{"formula": "rutile-type zinc fluoride", "xc": "GW (G₀W₀@r2SCAN)", "calculated band gap [eV]": 7.99, "observed": "band gap = 7.0 eV"}
{"formula": "IrBr₂Cl₂", "sg": "P2/m", "xc": "r2SCAN+rVV10", "calculated band gap [eV]": 0.00}
{"formula": "PS₂", "sg": "C2", "xc": "DFT-HSE06", "calculated band gap [eV]": 2.75}
{"formula": "Na₃Ag₃As₂", "sg": "R3̄m", "xc": "DFT-HSE06", "calculated band gap [eV]": 0.73}
{"formula": "CdSb2S4", "sg": "C2/m", "xc": "DFT-HSE06", "calculated band gap [eV]": 1.90}
{"formula": "Sr₃SnS₄", "sg": "Pmm2", "xc": "DFT-HSE06", "calculated band gap [eV]": 1.13}
{"formula": "Cs₂BeGeO₄", "sg": "Fddd", "xc": "DFT-HSE06", "calculated band gap [eV]": 5.57}
{"formula": "C₁₀H₁₀N₄O₂", "sg": "C2/c", "xc": "DFT-HSE06", "calculated band gap [eV]": 3.75}
{"formula": "Mg₂InVN₄", "sg": "Pmn2₁", "xc": "DFT-HSE06", "calculated band gap [eV]": 3.53}
{"formula": "La3SnN2", "sg": "Pmmn", "xc": "DFT-HSE06", "calculated band gap [eV]": 0.00}
{"formula": "Cs2CdHfS4", "sg": "Fddd", "xc": "r2SCAN+rVV10", "calculated band gap [eV]": 3.42}
{"formula": "BaSc₂Bi₂S", "sg": "P4/mmm", "xc": "DFT-HSE06", "calculated band gap [eV]": 0.00}